amorphous InGaZnO4 with a surface OH density of 6.9 nm⁻², Co atom (in a molecule with no bond to the surface; bonded to 7 C) of intact adsorbed CoCp(CO)2, surface coverage 0.86 nm⁻² by r²SCAN ΔSCF on r²SCAN+rVV10 geometries (remark: not checked against measurements; one small patch, and a learned potential made the glass; the surface is metastable, as it has a lower form; less sure for a transition metal in a compound) -> Co 2p3/2 core-level shift relative to Co bonded to 7 C in gas-phase CpCo(CO)2 -0.30 eV, initial-state part of the Co 2p3/2 shift (relative to Co bonded to 7 C in gaseous CoCp(CO)2) 0.75 eV, final-state (screening) part of the Co 2p3/2 shift (relative to Co bonded to 7 C in gaseous CoCp(CO)2) -1.05 eV
clean Co(0001), surface Co atom (bonded to 9 Co, and to O of the adsorbate; 0.2 Å above the adsorbate-free surface's top heavy atom) beside intact adsorbed BuOH, surface coverage 1.19 nm⁻² by RPBE ΔSCF on r²SCAN+rVV10 geometries (remark: its lab check passed, but had no case like this; about the mean of a spin-split line) -> Co 2p3/2 core-level shift with respect to the substrate line -0.15 eV